Crystal	System	Functional	Remark	Out-of-plane polar cation-anion offset in cation plane 1 [Å]	Out-of-plane polar cation-anion offset in cation plane 2 [Å]	Out-of-plane polar cation-anion offset in cation plane 3 [Å]	Out-of-plane polar cation-anion offset in cation plane 4 [Å]	Out-of-plane polar cation-anion offset in cation plane 5 [Å]	Out-of-plane polar cation-anion offset in cation plane 6 [Å]
(0001)-oriented wurtzite GaN between shorted (110)-oriented vanadium electrodes	8 cation planes thick, bcc V strained to fit the film, single domain, planes counted from the interface that the polarization points away from	r²SCAN+rVV10	not checked against measurements; an interface reacted	1.52	0.65	0.65	0.65	0.65	0.65
a shorted capacitor of wurtzite Al0.67Sc0.33N (0001) on Al(111) and under Ru(0001)	8 cation planes thick, ordered alloy with zigzag chains of the rarer cation, fcc Al and hcp Ru strained to fit the film, abrupt single-domain model, polarized toward the top interface, planes counted from the interface that the polarization points away from	r²SCAN+rVV10	not checked against measurements; an electrode reconstructed	0.51	0.53	0.53	0.53	0.53	0.53
a shorted capacitor of wurtzite Al0.67Sc0.33N (0001) between Ti-ended TiN(111) electrodes	8 cation planes thick, ordered alloy with zigzag chains of the rarer cation, rock-salt TiN strained to fit the film, abrupt single-domain model, polarized from bottom to top, with one added H atom in the layer of cation plane 4 from the bottom, one per 55 Å², neutral cell, planes counted from the interface that the polarization points away from	r²SCAN+rVV10	not checked against measurements; the electrode is strained by up to 5.6%	0.58	0.47	0.46	0.56	0.58	0.58
t-BaTiO$_{3}$(001) (space group P4mm) between VN(001) electrodes in short circuit	16 cation planes thick, ending in TiO2 below and BaO above, rock-salt VN strained to fit the film, abrupt single-domain model, polarized away from the top interface, planes counted from the interface that the polarization points away from	r²SCAN+rVV10	not checked against measurements	0.57	0.26	0.21	0.20	0.16	0.17
(0001)-oriented wurtzite Al$_{0.67}$Sc$_{0.33}$N between shorted (110)-oriented molybdenum electrodes	8 cation planes thick, ordered alloy with zigzag chains of the rarer cation, bcc Mo strained to fit the film, abrupt single-domain model, with W in place of the metal of the electrode's first plane at its top interface, polarized away from the top interface, planes counted from the interface that the polarization points away from	r²SCAN+rVV10	not checked against measurements	0.54	0.52	0.52	0.52	0.52	0.52
a shorted capacitor of polar (Pca21) Hf0.5Zr0.5O2 (001) between W(110) electrodes	8 cation planes thick, ordered alloy, bcc W strained to fit the film, abrupt single-domain model, polarization counted from cubic fluorite, with V in place of all the outermost cations and 1/2 O added for each outermost cation at its top interface, polarized away from the top interface, planes counted from the interface that the polarization points away from	r²SCAN+rVV10	not checked against measurements	0.12	0.26	0.28	0.29	0.29	0.30
a shorted capacitor of tetragonal (P4mm) PbTiO3 (001) between Pt(001) electrodes	17 cation planes thick, ending in PbO, fcc Pt strained to fit the film, abrupt single-domain model, with Ba in place of all the outermost cations at its top interface, polarized away from the top interface, planes counted from the interface that the polarization points away from	r²SCAN+rVV10	not checked against measurements	0.75	0.39	0.39	0.32	0.42	0.32